Cl-terminated Si$_{0.5}$Ge$_{0.5}$(100)-(2×1) (one Cl per dimer atom), reaction Si2H6 → SiH2(SiH3)* + H* (opening one of the surface's Si-Ge bonds), 1.22 nm² cell by r2SCAN+rVV10 (remark: one random arrangement of the alloy) → Si–Ge separation at the saddle point for the bond that forms 2.92 Å, H–Si separation at the saddle point for the bond that forms 1.58 Å, d$_{TS}$(Si–H) of the bond cleaved in the reaction 1.64 Å, d$_{TS}$(Ge–Si) of the bond cleaved in the reaction 3.28 Å, lower bound on the saddle-point imaginary frequency 170 1/cm
clean Ge(001)-2×1, strained by +1.5% in its plane, reaction SiH4(g) → SiH3* + H* (dissociative adsorption) at the two atoms of one dimer (bare Ge and bare Ge), 2.64 nm² cell by r2SCAN+rVV10 → TS distance between the Si and Ge atoms that become bonded 2.73 Å, TS distance between the H and Ge atoms that become bonded 1.70 Å, TS bond length of the Si–H bond that is cleaved 1.74 Å, minimum possible magnitude of the imaginary frequency at the saddle point 242 1/cm